Computed values

At the DFT-HSE06 level, a (010) film of SrCl2 (about 13 Å thick, with Br for the outermost Cl) shows a VBM depth below vacuum of 8.0 eV.

According to DFT (LDA), TiSiC2 [P63mc] (remark: doubtful: it includes the strain energy of another functional's geometry) has an E_form of -0.1 eV atom⁻¹.